| compound | case | functional | remark | lower end of the estimated range of log10 of the Si3N4 versus SiO2 uptake-rate ratio at 150 °C | lower end of the estimated range of log10 of the Si3N4 versus SiO2 uptake-rate ratio at 250 °C | lower end of the estimated range of log10 of the Si3N4 versus SiO2 uptake-rate ratio at 350 °C | upper limit of log10 of the uptake rate on Si3N4 over that on SiO2 at 150 °C | upper limit of log10 of the uptake rate on Si3N4 over that on SiO2 at 250 °C | upper limit of log10 of the uptake rate on Si3N4 over that on SiO2 at 350 °C |
|---|---|---|---|---|---|---|---|---|---|
| amorphous Si3N4 with 4.3 NH2 and 4.3 NH per 100 Å² versus amorphous SiO2 with 4.1 OH per 100 Å² | initial uptake of tricarbonyl(trimethylenemethane)ruthenium after the inhibitor trimethoxy(propyl)silane (100 Pa; a layer with a one-molecule gap in each cell wherever it stays), precursor partial pressure 10 Pa | transition-state theory on HSE06-D3(BJ)//r2SCAN+rVV10 (no better than guessing on published processes) | r2SCAN+rVV10 missed its lab check on sticking probabilities; first steps on ideal surfaces, not a film's selectivity; one patch of a glass that a learned potential made; the limits are for a further step that takes 1 s or no time; the reference surface relaxed to a lower form; the slab has a lower form; this approach missed its lab check on selectivity | -5.6 | -6.3 | -5.0 | -2.3 | 0.5 | 2.7 |